beta-Ga₂O₃
functional: the study of doping limits (r²SCAN, against HSE06's band edges)
depth of the n-type pinning level below the bottom of the conduction band: -0.83 eV